First-principles data

At the r2SCAN meta-GGA level, NbTa3C2 [C2/m] shows a ⟨d⟩ from the Nb site to its 3 NNs of 2.195 angstrom.